DFT (LDA) run on tetragonal RhMnBaP2 [I-4m2] finished: near-Fermi-level density of states (DOS, window half-width ≈ 0.2 eV) = 0.495 states/eV per atom
DFT-PBEsol run on rhombohedral Zn3CdSe3Te [R3m] (remark: doubtful) finished: mean clamped-ion dielectric constant = 8.162, orientation-averaged phonon thermal conductivity at 300 K = 6.930 W m⁻¹ K⁻¹, lattice thermal conductivity κ_⊥ (normal to c) at 300 K = 7.026 W m⁻¹ K⁻¹, c-axis lattice thermal conductivity at 300 K = 6.739 W m⁻¹ K⁻¹, directionally averaged lattice thermal conductivity at 300 K without isotope scattering = 7.105 W m⁻¹ K⁻¹, direction-averaged n(0) = 2.857
PET-OMat-S (machine-learned potential) run on tetragonal Zn2TaSi [P4/mmm] finished: formation enthalpy = -0.03 eV per atom
PET-OMat-S (machine-learned potential) run on monoclinic InTlCs2Cl4 [P2/m] finished: cell volume per atom = 39.0 Å3/atom
DFT-PBEsol run on InGa2BAs4 [R3m], -1.6% biaxial strain in the (0001) plane finished: cell volume per atom = 21.1 Å3/atom
TASK run on TiSiC2 [P-4m2] finished: direction-averaged hole mass m_h (harmonic mean) = 1.462 m0
rVV10 run on rhombohedral NbBiFe2O6 [R3] finished: computed bandgap energy = 0.00 eV
evGW@r2SCAN run on rhombohedral ScGeSe3 [R-3] finished: computed bandgap energy = 2.71 eV